Computed values

HSE06 gives Ba3Ni2O6 (I4/mmm) (-2.4% biaxial strain in the (100) plane) a largest single-site spin moment (m_max) of 1.225 Bohr magnetons.

HSE06 predicts that FeZn3O4 (Amm2) (spins up-up-down) has a largest single-site spin moment (m_max) of 3.596 Bohr magnetons.